Computed values

crystal; space group; case; functional; temperature of its mean structure's first change of symmetry in dynamics under a universal potential [K]
Mn2CrF6; P21; temperature: 800; PET-OMat, by heating in classical dynamics; 650